crystal & symmetry & functional & remark & result \\
\hline
Nb$_2$MoO$_8$ (niobium molybdenum oxide) & P1 & r2SCAN & signs depend on the cell's orientation & piezoelectric coefficient d$_{31}$ -0.3 pC/N; piezoelectric coefficient d$_{32}$ -0.3 pC/N; piezoelectric coefficient d$_{33}$ 0.4 pC/N; piezoelectric coefficient d$_{34}$ 3.3 pC/N; piezoelectric coefficient d$_{35}$ 1.4 pC/N; piezoelectric coefficient d$_{36}$ 0.2 pC/N \\
AgScTe$_2$ (silver scandium telluride) & R3m & r2SCAN+rVV10 and r2SCAN & signs depend on the cell's orientation & piezoelectric coefficient d$_{15}$ 19.3 pC/N; piezoelectric coefficient d$_{22}$ -6.7 pC/N; piezoelectric coefficient d$_{31}$ 3.3 pC/N; piezoelectric coefficient d$_{33}$ -4.2 pC/N \\
TiV$_3$O$_8$ (titanium vanadium oxide) & P1 & r2SCAN+U and HSE06 & signs depend on the cell's orientation & piezoelectric coefficient d$_{21}$ 2.3 pC/N; piezoelectric coefficient d$_{22}$ -3.0 pC/N; piezoelectric coefficient d$_{23}$ 1.0 pC/N; piezoelectric coefficient d$_{24}$ 1.1 pC/N; piezoelectric coefficient d$_{25}$ 0.8 pC/N; piezoelectric coefficient d$_{26}$ -1.8 pC/N \\
LaYSb$_2$O$_8$ & I-4 & r2SCAN & signs depend on the cell's orientation & piezoelectric coefficient d$_{14}$ -3.4 pC/N; piezoelectric coefficient d$_{15}$ 0.0 pC/N; piezoelectric coefficient d$_{31}$ 0.1 pC/N; piezoelectric coefficient d$_{36}$ -2.2 pC/N \\